* CuKSe4 [P2_12_12_1, No. 19]: r²SCAN+rVV10 formation energy from the elements -0.48 eV per atom
* CaO6Ru2 [P-31m, No. 162]: DFT (r2SCAN) largest site-resolved magnetic moment 1.43 Bohr magnetons, saturation magnetic polarisation Js 0.00 T, energy gain of the FM state over the most stable alternative spin configuration -159 meV per magnetic atom
* B3HfTa [Cmcm, No. 63]: r²SCAN+rVV10 bulk elastic modulus 263 GPa
* Sc4TeS2 [R-3m]: DFT (r2SCAN) modulus of rigidity 46 GPa, Young modulus 115 GPa